First-principles data

Zr2GeSiO8 (I-4, No. 82), uniaxial ε_[001] = -3.6%, ε⊥ = 0; GGA-PBEsol; ΔE vs. the undeformed cell 15.82 meV per atom; applied uniaxial stress (σ > 0 for tension) -14.05 GPa
InGaP2 (P3m1); GFN1-xTB (tight binding); wavenumber of the lowest-lying optical phonon at the Brillouin zone centre (negative if imaginary) 40.59 cm⁻¹